Calculated properties

Task: estimate the r2SCAN result for YNbSi (001) (space group P4/nmm) (remark: on (001), next to Y).
Answer: r2SCAN dissociative adsorption energy of H$_{2}$ (adjacent fragments) -1.05 eV

Q: What does r2SCAN give for Zr7N8 (space group Fm-3m)?
A: The magnetic moment per atom is 0.00 μ_B/atom.

Task: estimate the r2SCAN result for InRuO$_{4}$ (space group P2$_{1}$/c).
Answer: elongation of the Wulff polyhedron 1.35, Wulff shape flatness 1.05, average surface energy γ$_{avg}$ of the Wulff particle 1.146 J m-2 and formation energy E$_{f}$ of 5 nm NPs -1.253 eV per atom

Task: estimate the r²SCAN+U result for Sr4Cu2O7 (space group C2/m).
Answer: E$_{form}$ -2.17 eV per atom

Task: estimate the RPA, on RPBE's structures result for SrCu$_{4}$P$_{3}$ (001) (space group P4/mmm).
Answer: CO adsorption energy E$_{ads}$ calculated within the random-phase approximation (RPA) -0.23 eV

Task: estimate the r2SCAN result for the (010) surface of Ho5Os2Te2 (space group Cmcm).
Answer: surface energy σ 0.54 J m-2

Q: What does r²SCAN+rVV10 give for Heusler Ni$_{2}$ZrGa?
A: The shear modulus μ is 29 GPa and the Young's modulus E is 83 GPa.

Task: estimate the r2SCAN result for Mn$_{2}$Fe$_{3}$Al$_{3}$ (space group Cm) (treated as non-magnetic).
Answer: density 6.39 g/cm^3, cohesive energy 3.64 eV per atom and electronic DOS g(E$_{F}$) 1.106 per eV per atom